Computed values

NiAu3 (P4/mmm), (110) surface, 4.1 Å film / HSE03 / calculated band gap 0.0 eV